With optB88-vdW on rev-vdW-DF2 geometries, we obtain for an ordered monolayer of the amine C10H6F17N (R-NH2 → RNH2*, R = 1H,1H,2H,2H-perfluorodecyl) on bare (111)-oriented copper surface (Γ = 2.6 molecules nm⁻², 1/cell) (remark: not checked against measurements; noisy by about 0.05 eV) a surface work function prior to functionalisation of 5.09 eV.